Computed values

1. Y$_{3}$Sc$_{4}$N$_{7}$ [R-3m, no. 166], R-3m ordered phase, 14% dissimilar pairs: PBEsol ΔE vs. R3m order 1.359 meV/atom